DFT results

crystal, symmetry, system, theory, result
PrB₄ (praseodymium tetraboride), "P4/mbm, tetragonal", -, PBEsol, volume per atom 10.2 A^3/atom
CaLa₄Y(101), "P4/mmm, tetragonal", thickness t = 10.7 Å, PBEsol, electronic density of states near the Fermi level (within about 0.2 eV) 1.598 states/eV per atom
Mn4FeNi5, P4/mmm, "(101) surface, 10.7 Å film", r2SCAN+rVV10, workfunction 3.96 eV
NbCo₂, "Fd3̄m, cubic", "Sc_Nb center, 1-in-8 replacement", PBEsol+DMFT, highest long-lived on-site d-electron moment in the paramagnetic (PM) phase 0.253 Bohr magnetons; largest instantaneous d-shell moment m_inst 1.758 Bohr magnetons